Calculated properties

Q: What does r2SCAN meta-GGA give for Al3RhO6 [R3]?
A: The formation energy is -2.66 eV per atom.

Task: estimate the r2SCAN meta-GGA result for Fe2Co2GaTe [P-6].
Answer: weighted surface energy of the Wulff shape 0.84 J/m^2, area fraction of the dominant facet family in the Wulff shape 65 %, flatness of the equilibrium crystal habit 1, elongation of the crystal's equilibrium form 1.75, equilibrium morphology sphericity 0.89 and energy of formation for a particle 5 nanometres in size 0.144 eV per atom

Q: What does r2SCAN meta-GGA give for the (103) surface plane of GaBe2CuTe4 [#82]?
A: The surface energy γ is 0.50 J/m^2.

Q: What does r²SCAN+rVV10 give for ZnLaSbO [#129]?
A: The calculated smallest valence-to-conduction band separation at the same k-point is 0.18 eV.